Computed values

- LaBiFe2O6 (space group R32, rhombohedral), FM state: LAK (remark: doubtful: it includes the strain energy of another functional's geometry) formation enthalpy -2.09 eV per atom
- TiMoGeSi3 (space group C2, monoclinic), (001) biaxial strain, ε = -1.5%: RPBE DOS within ~0.2 eV of E_F 0.420 states/eV per atom, E_strain 5.707 meV atom⁻¹, avg. in-plane stress (+ = tension) -4.378 GPa
- NbSF2 (space group P4/mmm, tetragonal): PBE (remark: doubtful: it includes the strain energy of another functional's geometry) formation enthalpy -2.07 eV per atom
- anti-K2NiF4-type Sr4Sb2O: RPBE (remark: without LO-TO splitting) top zone-centre optical mode 281 1/cm